| compound | symmetry | system | theory | remark | result | expt. |
|---|---|---|---|---|---|---|
| OsIr₂ | #139 | (103) surface | RPBE | - | ΔE_O (RPBE) 0.38 eV; ΔE_N (RPBE) -0.44 eV; nitrogen adsorption energy minus oxygen adsorption energy calculated with the RPBE functional -0.82 eV | - |
| Fe₄B | #114 | - | DFT (r2SCAN) | - | shear modulus of elasticity 73 GPa; Young's modulus 193 GPa | Fe4B (amorphous): shear modulus = 65 GPa, Young's modulus = 166 GPa (298 K, metallic glass) |
| Ti₄Co₂Au₂Zn | #139 | (001) surface, slab: large | DFT (r2SCAN) | - | meta-GGA (r2SCAN) adsorption energy for *H 0.02 eV; OH adsorption energy (r2SCAN) 0.07 eV; r2SCAN adsorption energy of H relative to that of OH -0.06 eV | - |
| Cs₃Sc₈Zr₄O₈N₈ | #150 | - | DFT (r2SCAN) | - | ΔH_f -2.6 eV atom⁻¹ | - |
| KNaBi2Te4 | R-3m | - | r²SCAN+rVV10 | - | net magnetic moment μ 0.0 μB per atom | - |
| MoSi2N4 | P63/mmc | - | r²SCAN+rVV10 | - | computed energy band gap 1.8 eV | MoSi2N4 (P-6m2): band gap = 1.94 eV (film, 2D layer grown by CVD) |
| GdAl | #57 | - | DFT (r2SCAN) | - | atomic volume 24 Å3/atom | - |
| SnVO4 | Cmmm | - | hybrid DFT (HSE06) | - | atomic volume 11 Å3/atom | - |
| Ba₁₃Hg₂Te₁₃ | #139 | - | DFT (r2SCAN) | - | computed energy band gap 1.4 eV | - |
| Mg₉Zn₂GaSe₁₂ | #8 | (100) surface | DFT (r2SCAN) | may be polar | γ_surf 0.5 J m-2 | - |
| pyrochlore Cd₂Ta₂O₇ | - | (111) surface | DFT (r2SCAN) | - | γ_surf 1.4 J m-2 | - |
| Ag₇PdF₄ | #10 | - | DFT (r2SCAN) | - | atomic volume 15 Å3/atom | - |
| Rb₄SiO₄ | #82 | (110) surface | DFT (r2SCAN) | - | ionization potential 3.6 eV | - |
| La23TcO25(O2)11F | Pm | (010) surface | DFT (r2SCAN) | - | ionization potential 3.4 eV | - |
| KLaTe₂ | #166 | - | the study of doping limits (r²SCAN+rVV10, against HSE06's band edges) | - | Fermi-level limit for hole doping, measured upward from the top of the valence band 0.27 eV; n-type doping limit below the conduction band minimum -0.44 eV; larger of the n-type and p-type doping limits 0.27 eV | - |
| BaGa₄O₇ | #163 | - | DFT (r2SCAN) | - | crystal density 5.72 g/cm³; cohesive energy E_c 5.09 eV atom⁻¹ | - |
| Ta₇MoN₈ | #174 | - | DFT (r2SCAN) | - | crystal density 13.54 g/cm³; decomposition energy ΔE_d (compound minus competing phases) 52 meV atom⁻¹; cohesive energy E_c 7.43 eV atom⁻¹; N(E_F) 0.24 per eV per atom | - |
| Bi₁₂In₁₉IrO₄₈ | #2 | - | r²SCANh | - | ΔH_f -1.5 eV atom⁻¹ | - |
| Zr₂Ti₅Al₁₃ | #123 | - | DFT (r2SCAN) | - | shear modulus of elasticity 76 GPa; Young's modulus 185 GPa | - |
| KCo5O8 | P21/m | no spin | r²SCAN+U | - | atomic volume 11 Å3/atom | - |
| corundum-type In₂O₃ | #167 | - | a search for surface states (r²SCAN) | may differ on a face or cut of like energy | computed in-gap extent of unoccupied surface states below the bulk CBM 0.00 eV; computed extent of occupied surface states into the band gap 0.36 eV; computed energy range of the band gap covered by surface states 0.36 eV | - |
| Cu4Mg4NiO9 | C2/m | (80-1) surface | DFT (r2SCAN) | - | ionization potential 4.8 eV | - |
| CuScTi₂S₆ | #141 | - | DFT (r2SCAN) | - | ΔH_f -1.5 eV atom⁻¹ | - |
| ScHfZrAl | #47 | (111) surface | DFT (r2SCAN) | - | γ_surf 1.7 J m-2 | - |
| Ba₃NiTa₂O₉ | #164 | (0001) surface | r²SCAN+U | - | γ_surf 1.1 J m-2 | - |
| Cu₂Se | #96 | - | DFT (r2SCAN) | - | shear modulus of elasticity 30 GPa; Young's modulus 80 GPa | - |
| Tl2SeO4 | Pnma | - | DFT (r2SCAN) | - | ΔH_f -0.9 eV atom⁻¹ | formation enthalpy = -151 kcal/mol (298 K) |
| NiCu₂AgAuAl₂ | #129 | (001) surface, slab: large | the study of adsorption in BEEF-vdW (on RPBE's structures) | - | BEEF-vdW ensemble uncertainty in the O adsorption energy 0.26 eV | - |
| TiO2 | P21/m | (10-1) surface | DFT (r2SCAN) | - | γ_surf 0.4 J m-2 | TiO2 (rutile, P42/mnm): mean surface energy = 2.2 J/m² (calorimetry) |
| NiRu8Zn7Sb8 | Fm-3m | - | r²SCAN+rVV10 | - | net magnetic moment μ 0.0 μB per atom | - |
| K₂Ir₃Ge₃ | #63 | - | DFT (r2SCAN) | - | K_0 48 GPa | - |
| SnSi₄ | #88 | - | the study of doping limits (r²SCAN+rVV10, against HSE06's band edges) | - | Fermi-level limit for hole doping, measured upward from the top of the valence band -1.17 eV; n-type doping limit below the conduction band minimum -0.96 eV | - |